With PBEsol, we obtain for Li2EuAlO4 [I-42m] an E<sub>g</sub> (PBEsol, f bands excluded, Hubbard-I valence) of 4.9 eV.
With PBEsol, we obtain for cubic CaSm<sub>3</sub>C [#221] an E<sub>g</sub> (PBEsol, f bands excluded, Hubbard-I valence) of 0.0 eV.